Computed values

r2SCAN+rVV10 run on a free-standing (101) film of 8 cation layers cut from polar orthorhombic (Pca21) Hf0.5Zr0.5O2, polar axis c, Hf and Zr in alternate planes, 1×2 cell, with 1 × (OH⁻ added on the positive face and H⁺ added on the negative face) per 74 Å² cell (remark: not checked against measurements) finished: mean d(M–O_2c) at the P⁻ surface = 2.01 Å, mean Bader charge on O atoms coordinated to 2 cations on the negatively poled surface = -1.25 e, mean d(M–O_3c) at the P⁻ surface = 2.12 Å, mean Bader charge on O atoms coordinated to 3 cations on the negatively poled surface = -1.31 e, average bond length of OH coordinated to 1 cation on the negatively polarized surface = 1.94 Å, mean Bader charge of OH ligands bound to 1 cation on the face at the negative end of the polarization = -0.65 e
r2SCAN+rVV10 run on unsupported 6-cation-layer ZrO2 (001) slab cleaved from the tetragonal P42/nmc phase, orientation given for a 3.6 × 3.6 × 5.2 Å bulk cell, 2×1 slab cell, adsorbate-free (remark: not checked against measurements) finished: average bond length d_avg of surface O coordinated to 2 metal atoms = 2.03 Å, avg. Bader charge of surface O (CN = 2) = -1.27 e, average bond length d_avg of surface O coordinated to 4 metal atoms = 2.25 Å, avg. Bader charge of surface O (CN = 4) = -1.34 e